DFT results

orthorhombic K₂Ni₂CoF₉ [#65] was studied in r²SCAN+U fit to orders, Monte Carlo, where its Néel temperature TN from a fit to the energies of magnetic orderings equals 304 K.

Within r²SCAN+U, Fe2OCl4 [P-1] is found to have a calculated min. direct gap of 2.74 eV.

Within r²SCAN+U, TlCr2O4 [Fd-3m] is found to have a calculated density of 7.20 g/cm3, an energy above the lowest-energy combination of other phases of 139 meV per atom and a DOS at EF of 0.13 per eV per atom.

Within r²SCAN+D4, I2O5 [P21] is found to have a ΔHf of -0.23 eV atom⁻¹. Measurements on I2O5 (P21/c) find a formation enthalpy of -158.1 kJ/mol (298 K).

Within r²SCAN+U, orthorhombic NaMnCrO₄ [#74] is found to have a mean atomic volume of 10.7 Å^3/atom.

tetragonal La₂Th₄Pb₂C [#139] was studied in r²SCAN+rVV10, where its mean atomic volume equals 28.5 Å^3/atom.

Within DFT (r2SCAN), trigonal Sr₃P₂S₈ [#147] is found to have a calculated bandgap energy of 2.65 eV.

tetragonal CeMo₂O₇ [#139] was studied in r²SCAN+U, where its net spin moment equals 0.00 μB/atom.

orthorhombic Tb₂RuS₄ [#55] was studied in DFT (r2SCAN), where its mean atomic volume equals 20.0 Å^3/atom.

Pb2ZnWO6 [R-3] was studied in DFT (r2SCAN), where its net spin moment equals 0.00 μB/atom.

Within PBE0, Li5Cr8Mo3O19 [P1] is found to have a largest local moment of 2.42 Bohr magnetons and a saturation magnetization of 0.10 T.

orthorhombic Rb₂PH₂ [#44] was studied in DFT (r2SCAN), where its net spin moment equals 0.00 μB/atom.